Calculated properties

Calculations on ordered LiAl₀.₅Ga₀.₅Se₂ in I-4 with PBEsol yield a ΔH_f of -0.97 eV atom⁻¹.
Calculations on C₆H₈Br₂N₂Ni in P2/c with SOGGA (remark: doubtful: it includes the strain energy of another functional's geometry) yield a ΔH_f of -0.21 eV atom⁻¹.
Calculations on Al₂FeHf₄O in P-3m1 with r2SCAN (remark: doubtful) yield a ΔH_f of -0.73 eV atom⁻¹.
With HSE06, we obtain for AsCaCd in C2/m a ΔH_f of -0.82 eV atom⁻¹.
Calculations on ordered In₀.₈Ga₀.₂P₀.₆As₀.₄ in Imm2 with r2SCAN yield a ΔH_f of -0.38 eV atom⁻¹.
Calculations on C₄SiV₂Zr in P3m1 with MACE-MPA-0 (machine-learned potential) yield a ΔH_f of -0.04 eV atom⁻¹.
Calculations on Au₃In₃Ni₃Pd in P3m1 with PBEsol yield a ΔH_f of -0.14 eV atom⁻¹.
With r2SCAN+rVV10, we obtain for B₂InN₃ in P-6m2 a ΔH_f of 0.05 eV atom⁻¹.
With mBEEF, we obtain for Ru6Al5Pb in Cmmm (remark: doubtful: it includes the strain energy of another functional's geometry) a ΔH_f of -0.55 eV atom⁻¹.
With r2SCAN+D3(BJ), we obtain for C20H12Cl2N4O4 in Cc a ΔH_f of -0.18 eV atom⁻¹.
Calculations on Hg3Zn5S7Se in P3m1 with MS2 (remark: doubtful: it includes the strain energy of another functional's geometry) yield a ΔH_f of -0.52 eV atom⁻¹.
Calculations on NiPdPt₁₀ in P2/m with mBEEF (remark: doubtful: it includes the strain energy of another functional's geometry) yield a ΔH_f of -0.01 eV atom⁻¹.
With HSE06, we obtain for NiO₈V₃ in Cm a ΔH_f of -2.24 eV atom⁻¹.
With rev-vdW-DF2, we obtain for AsBrTe in P3m1 a ΔH_f of -0.37 eV atom⁻¹.
With r2SCAN, we obtain for Co₂Ni₅Pt₅ in C2/m a ΔH_f of -0.11 eV atom⁻¹.
With AM05, we obtain for Au₄Cd₃Zr₂ in C2/m (remark: doubtful: it includes the strain energy of another functional's geometry) a ΔH_f of -0.38 eV atom⁻¹.
With WC, we obtain for N₄RuTi₂W in P-6m2 (remark: doubtful: it includes the strain energy of another functional's geometry) a ΔH_f of -0.81 eV atom⁻¹.
Calculations on Pt₅Ta₄ in I4/mmm with optB86b-vdW (remark: doubtful: it includes the strain energy of another functional's geometry) yield a ΔH_f of -0.52 eV atom⁻¹.
With PBEsol, we obtain for Na2CuBi3ZrS8 in C2/m a ΔH_f of -0.77 eV atom⁻¹.
Calculations on CoGa₃Ni₂ in P4/mmm with OFR2 yield a ΔH_f of -0.33 eV atom⁻¹.
With PBEsol, we obtain for ordered InAl₀.₅Ga₂.₅P₃Bi in Pm a ΔH_f of -0.15 eV atom⁻¹.
With rev-vdW-DF2, we obtain for As6S2Te7 in C2/m a ΔH_f of -0.03 eV atom⁻¹.
With PET-OMat-S (machine-learned potential), we obtain for Co₂Mn₄PbSi in P-4m2 (remark: doubtful: it relaxed to a cell whose proportions differ from the given one's by over 8%) a ΔH_f of 0.03 eV atom⁻¹.
With LDA, we obtain for CdPb₄Se₅ in I4/mmm a ΔH_f of -0.50 eV atom⁻¹.
With PBEsol, we obtain for InMg₂Y₃ in Cmmm a ΔH_f of -0.28 eV atom⁻¹.
With vdW-DF-C09, we obtain for RuSiZr in P-62m (remark: doubtful: it includes the strain energy of another functional's geometry) a ΔH_f of -0.96 eV atom⁻¹.
Calculations on Y2TaCo2 in Immm with SevenNet-0 (machine-learned potential) yield a ΔH_f of -0.13 eV atom⁻¹.
Calculations on Cu₂DyLaSi₂ in P-3m1 with SevenNet-0 (machine-learned potential) yield a ΔH_f of -0.66 eV atom⁻¹.
With SOGGA11, we obtain for C8H6ClN in P-1 (remark: doubtful: it includes the strain energy of another functional's geometry) a ΔH_f of 0.03 eV atom⁻¹.
With MS1, we obtain for As₃KZn₄ in P4/mmm a ΔH_f of -0.28 eV atom⁻¹.
Calculations on Al₅Pt₃Ti in Imm2 with r2SCAN yield a ΔH_f of -0.93 eV atom⁻¹.
Calculations on BiSbTl₂ in P-4m2 with r2SCAN yield a ΔH_f of 0.13 eV atom⁻¹.